Ag at the Σ19 (116)[1-10] symmetric tilt grain boundary in bcc Mo (1.63 solute atoms per nm²) was studied in r2SCAN meta-GGA (remark: this method missed its lab check), where its segregation energy at the most stable site, relative to the most stable site in bulk Mo (negative = bound) equals -1.33 eV.